Calculated properties

r²SCAN+rVV10 gives a Cl atom (in Cl3Zr; bonded to Zr) of reacted ZrCl4 (split into Cl3F2Zr (with F2 from the slab, on O and Zn) and Cl (on Zn)) on fluorinated wurtzite ZnO(101̄0) slab, 11.9 F per nm² (adsorbed at an areal density of 0.75/nm²) (remark: the surface is metastable, as it has a lower form; other products may be lower) a bond length Cl-Zr of 2.34 Å and a height above the adsorbate-free surface's top heavy atom of 2.6 Å.